Crystal; Space group; measured; Theory; Remark; Formation energy [eV/atom]
TiRhP; F-43m; -; RPA@r2SCAN; -; -0.95
RbKAuAs; Ama2, #40; -; PBEsol; -; -0.47
Hf3Cu2Zn; P4/mmm; -; AM05; doubtful: it includes the strain energy of another functional's geometry; -0.12
AuCu4; I4/mmm, #139; -; r2SCAN; -; 0.01
HfGeO4 (hafnium germanate); Pmmm, #47; -; r2SCAN; -; -2.76
Al2CO (aluminum monoxycarbide); R-3m, #166; -; PBEsol; -; -1.29
Y2SH4; R-3m; -; MACE-MPA-0 (machine-learned potential); -; -1.09
CoSb2 (cobalt diantimonide); I4/mcm, #140; CoSb2 (P21/c): formation enthalpy -54 kJ/mol (298 K); LDA; -; 0.19
VCr2; I4/mmm, #139; -; PBEsol; -; -0.09
AuCrSe2; R3m, #160; -; HSE06; -; -0.47
ScHf2N; Cmmm; -; PET-MAD-S 1.6 (machine-learned potential); -; -0.97
MgHg5S3Se3; P3m1, #156; -; PET-MAD-S 1.6+D3(BJ) (machine-learned potential); -; -0.47
RuCu2Al3; P4/mmm, #123; -; PET-OMat-S (machine-learned potential); -; -0.42
LaNbO4 (lanthanum niobate); P2/c, #13; -; r2SCAN+D3(BJ)-ATM; -; -3.44
TeAsI; P63mc, #186; -; r2SCAN+D3(BJ); -; -0.24
Rb4RhO4; C2/m; -; HSE06; -; -1.10
ZnIn2SnP4; I-42m; -; PET-OMat-S (machine-learned potential); -; -0.21
BaScAuTe3; Cmcm; -; HSE06; -; -1.32
KYS2; P-3m1, #164; -; HSE06; -; -2.04
Sr2PbSnO6; P21/c, #14; -; r2SCAN+rVV10; -; -2.28
Mo2RhC; P63/mmc; -; r2SCAN+SOC; -; -0.06
NbVCl6; I4/mmm, #139; -; OFR2; "not the ground state; doubtful: it includes the strain energy of another functional's geometry"; -1.26
Cu3Sn; Pm-3m, #221; Cu3Sn (phase not stated): formation enthalpy -8 kcal/mol, or -0.087 eV/atom (298 K); TPSS; -; 0.01
FrRuF6; R-3, #148; -; SCAN+rVV10; doubtful; -2.40
TlLiMg3O4; Cm, #8; -; LDA; doubtful: it includes the strain energy of another functional's geometry; -2.38
Bi2ScAlO6; R3, #146; -; WC; -; -2.28
Ga2SnTe; I-42d; -; PBEsol; -; -0.11
SrIrIn2; Cmcm, #63; -; PET-OMat-S (machine-learned potential); -; -0.41
CuAl2Se4; P-42m, #111; -; r2SCAN; -; -0.75
TiRu7; Fm-3m; -; r2SCAN; -; -0.07
Re2MoS3Se2Te; Cm, #8; -; r2SCAN+D3(BJ); -; -0.48
K2H2S; I4/mmm; -; PBEsol; -; -0.66